Computed values

## underdense amorphous InGaZnO4 of density 5.24 g/cm³, metal with a share of the trapped electrons at an O vacancy (charge 0)
LAK on r2SCAN geometries results
remark: such values missed their lab check; a learned potential made the glass; some sites aren't minima in HSE06; some sites include a lasting rearrangement of the glass
average magnitude of C_Q(⁶⁷Zn) over 15 such Zn sites: 32.3 MHz
unsigned ⁶⁷Zn QCC (C_Q), min. over 15 Zn sites: 6.6 MHz
maximum magnitude of the ⁶⁷Zn quadrupolar coupling constant C_Q over 15 sites where that atom is Zn: 47.7 MHz
variability (1 SD) in the magnitude of the ⁶⁷Zn QCC (C_Q) across 15 Zn-occupied sites: 11.5 MHz
size of the quadrupole coupling C_Q of ⁶⁷Zn (mean over the 6 sites where it's bonded to 2 O): 42.2 MHz
size of the quadrupole coupling C_Q of ⁶⁷Zn (mean over the 8 sites where it's bonded to 3 O): 25.0 MHz